Calculated properties

OH-terminated amorphous SiO2 (4.1 OH nm⁻²), reaction O-H* + Ni(dmap)2 → O-Ni(dmap)* + Hdmap (Ni(dmap)2 = bis(1-dimethylamino-2-propoxo)nickel) at a full inhibitor layer of (dimethylamino)trimethylsilane (bound by SiMe3(NMe2) + H* → SiC3H9* + C2H7N; 2.8 per nm²), 1.45 nm² surface unit cell, gas-phase pressure of 10 Pa / transition-state theory on ωB97M-V//r²SCAN+rVV10 (remark: not checked against measurements; crowded by its periodic images; from a constrained structure, not a true saddle; its electronic state is in doubt; one patch of a glass that a learned potential made; the final products' energy is unknown; the slab has a lower form; with estimated vibrations) / log10 of the net rate per site in s⁻¹ at 150 °C, for this reaction in the absence of competing ones -27.7 / log10 of the net rate per site in s⁻¹ at 250 °C, for this reaction in the absence of competing ones -23.3 / log10 of the net rate per site in s⁻¹ at 350 °C, for this reaction in the absence of competing ones -20.3
OH-terminated amorphous HfO2 (6.7 OH nm⁻²), reaction O-H* + Si(nPr)Cl3 → O-Si(nPr)Cl2* + HCl (Si(nPr)Cl3 = trichloro(propyl)silane), lateral cell area: 1.19 nm² / r²SCAN+rVV10 (remark: this method missed its lab check on barriers; a higher saddle may lie on the way; includes a rearrangement of the surface; one patch of a glass that a learned potential made; other bonds change too; the saddle may be that of another motion) / activation barrier from the adsorbed state 0.42 eV
clean Cu(111) surface, reaction [C6H5N]H* + Al(iBu)3 → [C6H5N]Al(iBu)2* + isobutane (Al(iBu)3 = triisobutylaluminium) at a full inhibitor layer of aniline (bound by aniline → C6H6N* + ½ H2; 5.4 per nm²), 1.48 nm² surface unit cell, gas-phase pressure of 10 Pa / transition-state theory on optB88-vdW//r²SCAN+rVV10 (remark: not checked against measurements; a lower path may exist; from a constrained structure, not a true saddle; the final products' energy is unknown; with estimated vibrations) / log10 of the net rate per site in s⁻¹ at 150 °C, for this reaction in the absence of competing ones -72.4 / log10 of the net rate per site in s⁻¹ at 250 °C, for this reaction in the absence of competing ones -59.0 / log10 of the net rate per site in s⁻¹ at 350 °C, for this reaction in the absence of competing ones -49.9
pristine TiN(100), tricarbonyl(trimethylenemethane)ruthenium adsorbed on a full inhibitor layer of imidazole (bound by imidazole → C3H3N2* + ½ H2; 3.9 per nm²), less one molecule per cell,, 1.78 nm² surface unit cell, gas-phase pressure of 10 Pa / transition-state theory on r²SCAN+rVV10 (remark: not checked against measurements; with estimated vibrations) / log10 θeq of the intact molecule at 250 °C, neglecting reactions -2.6
OH-terminated amorphous Al2O3 (7.2 OH nm⁻²), reaction MoCl5 → MoCl4* + Cl* at a full inhibitor layer of (dimethylamino)dimethyl(3,3,3-trifluoropropyl)silane (bound by SiMe2(C2H4CF3)(NMe2) + H* → SiC5H10F3* + C2H7N; 1.8 per nm²), 1.11 nm² surface unit cell, gas-phase pressure of 10 Pa / transition-state theory on rev-vdW-DF2//r²SCAN+rVV10 (remark: not checked against measurements; a product has no bond to the surface, and might desorb; a surface atom is drawn up, over an unknown barrier; an unconfirmed saddle; one patch of a glass that a learned potential made; other bonds change too; the slab has a lower form; with estimated vibrations) / log10 of the rate constant of the reverse reaction in s⁻¹ at 400 °C 0.0
Si(100)-(2×1), with one NH2 and one H on each dimer, and every NH2 on the same side of the row, reaction Si-H* + HfCp(NMe2)3 → Si-Hf(C5H5)(NMe2)2* + HNMe2 (HfCp(NMe2)3 = (cyclopentadienyl)tris(dimethylamido)hafnium), 1.18 nm² cell, gas at 10 Pa / transition-state theory on rev-vdW-DF2//r²SCAN+rVV10 (remark: this method missed its lab check on sticking probabilities; a lower path may exist; with estimated vibrations) / log10 of the net rate per site in s⁻¹ at 150 °C, for this reaction in the absence of competing ones -7.2 / log10 of the net rate per site in s⁻¹ at 250 °C, for this reaction in the absence of competing ones -6.8 / log10 of the net rate per site in s⁻¹ at 350 °C, for this reaction in the absence of competing ones -6.5 / log10 of the net rate per site in s⁻¹ at 450 °C, for this reaction in the absence of competing ones -6.3
pristine TiC(100), reaction Ru(tmm)(CO)3 → C7H5O3Ru* + H* (by C-H scission; Ru(tmm)(CO)3 = tricarbonyl(trimethylenemethane)ruthenium), 1.21 nm² surface unit cell, gas-phase pressure of 10 Pa / transition-state theory on rev-vdW-DF2//r²SCAN+rVV10 (remark: this method missed its lab check on sticking probabilities; a lower, reacted state exists; the product can fall back, so it assumes a further step that takes 1 s; with estimated vibrations) / log10 of the net rate per site in s⁻¹ at 150 °C, for this reaction in the absence of competing ones -16.6 / log10 of the net rate per site in s⁻¹ at 250 °C, for this reaction in the absence of competing ones -16.2 / log10 of the net rate per site in s⁻¹ at 350 °C, for this reaction in the absence of competing ones -16.3 / log10 of the net rate per site in s⁻¹ at 450 °C, for this reaction in the absence of competing ones -16.4
clean W(110) surface, tetrakis(dimethylamido)hafnium adsorbed on a full inhibitor layer of 1-octanethiol (bound by OctSH → C8H17S* + ½ H2; 6.1 per nm²), less one molecule per cell,, lateral cell area: 1.48 nm² / r²SCAN+rVV10 (remark: not checked against measurements) / molecular adsorption energy, E(surface + molecule) − E(surface) − E(molecule) -0.57 eV